Computed values

According to r2SCAN+rVV10, a neutral vacant Cd site in MgCdGe$_2$As$_4$ [I-4, no. 82] (Cd-rich growth conditions) has an unrelaxed defect formation energy of 3.04 eV and a total magnetic moment change ΔM of 0.0 Bohr magnetons.

At the r2SCAN with HSE06 band edges level, a vacant Y site in double perovskite Ba$_2$YSbO$_6$ [Fm-3m, no. 225] (at the allowed chemical potentials that minimize its formation energy) (remark: further charges may be stable) shows a defect formation enthalpy with the Fermi energy at midgap of -0.50 eV.